First-principles data

TlMgSm (space group No. 189), n-type carriers | r2SCAN with spin–orbit coupling (remark: The undoped crystal's own electrons and holes change the coefficient by 10 μV/K or more up to 10²⁰ per cm³ at 300 K, up to 10²¹ at 600 K and up to 10²¹ at 900 K, and the second set's often at heavier doping and lower temperature too. Those values hang on the overlap, and on giving electrons and holes the same relaxation time. r2SCAN can close a real gap. In the DFT code and without spin-orbit coupling, HSE06 gives these bands no gap) | Seebeck coefficient α for a doping density of 1e+18/cm³ at 900 K: -22 μV/K | Seebeck coefficient α for a doping density of 1e+19/cm³ at 900 K: -23 μV/K | Seebeck coefficient α for a doping density of 1e+20/cm³ at 900 K: -33 μV/K | Seebeck coefficient α for a doping density of 1e+21/cm³ at 900 K: -74 μV/K
NiMgSi2O6 (space group No. 15), calculated at 300 K | r2SCAN+U | intragranular κ_lat along the a axis (grain size 100 nm): 6.4 W m⁻¹ K⁻¹ | intragranular κ_lat along the b axis (grain size 100 nm): 5.7 W m⁻¹ K⁻¹ | intragranular κ_lat along the c axis (grain size 100 nm): 11 W m⁻¹ K⁻¹
ordered Mg0.5Zn0.5Se (space group No. 156) | r2SCAN+rVV10 | percentage lattice strain Δa/a at 1% volume dilatation: 0.35 | Δc/c (%) per 1% ΔV/V: 0.30
MnN2O2 (space group No. 11) | DFT-HSE06 | high-frequency relative permittivity: 3.42 | refraction index: 1.85 | refractive index anisotropy (Δn): 0.625 | reflectance R (hν < E_g): 0.089 | optical polarizability: 8.24 Å³ per formula unit
Cu2SiSe3 (space group No. 36), hole carriers | HSE06 with spin–orbit coupling | max. power factor/τ (T = 300 K): 12 ×10¹⁰ W/(m K² s) | max. power factor/τ (T = 600 K): 30 ×10¹⁰ W/(m K² s) | max. power factor/τ (T = 900 K): 48 ×10¹⁰ W/(m K² s)
Al2CaS4 (space group No. 70) | DFT-r2SCAN | vibrational Helmholtz free energy at 50 K: 48 meV per atom | vibrational Helmholtz free energy at 100 K: 46 meV per atom | vibrational Helmholtz free energy at 200 K: 33 meV per atom | vibrational Helmholtz free energy at 298 K: 11 meV per atom | vibrational Helmholtz free energy at 600 K: -96 meV per atom | vibrational Helmholtz free energy at 1000 K: -296 meV per atom
Sb2Se3 (space group No. 43) | r2SCAN+rVV10 and r2SCAN | directionally averaged high-frequency permittivity: 24.50 [observed: Sb2Se3 (Pnma): electronic permittivity = 13.7 (in the basal plane)]
Rb3BiO3 (space group P213) | DFT-r2SCAN | mean onsite force constant of the rubidium atoms: 40 N/m | mean onsite force constant of the bismuth atoms: 339 N/m | mean onsite force constant of the oxygen atoms: 122 N/m